Calculated properties

Formula & Space group & Case & Functional & Average outward displacement of the defect's nearest neighbors [angstrom] & Largest displacement of a host atom [angstrom] \\
\hline
Na3InP2O8 & C2/m & neutral Na vacancy (6-fold site), 42-atom cell & r²SCAN & 0.091 & 0.234 \\